First-principles data

LaPt2GeAs (space group Pmm2)
functional: MS2
density of states within about 0.2 eV of the Fermi level: 0.508 states/eV per atom

Mg2TiSiO6 (space group R3), +1.6% biaxial strain in the (10-10) plane
functional: DFT-PBE
volume: 10 Å³ per atom

vanadium(IV) oxide (space group I41/amd)
functional: DFT-HSE06
magnetic moment: 0.3 μB per atom

WReSe2Te2 (space group P3m1)
functional: PBE+D3(BJ)
formation energy: -0.1 eV per atom